Calculated properties

vacant O site near the boundary between non-crystalline Al2O3 and non-crystalline InGa3Zn2O8, 6.5 Å deep in the a-InGa3Zn2O8 layer measured from interface 2, bonded to 1 Ga, 2 In and 1 Zn
functional: HISS
remark: one site in one model; a metastable level in HSE06; the same calculation in HSE06 missed its lab check
transition level above valence band of amorphous InGa3Zn2O8 (+1/0): 2.60 eV

an O vacancy with added 2 H near the interface of amorphous HfO2 on amorphous InGa3Zn2O8, 1.0 Å into the amorphous HfO2 from interface 1
functional: HISS
remark: one site in one model; one charge is only metastable; the same calculation in HSE06 missed its lab check
transition level above valence band of amorphous InGa3Zn2O8 (+2/0): 4.15 eV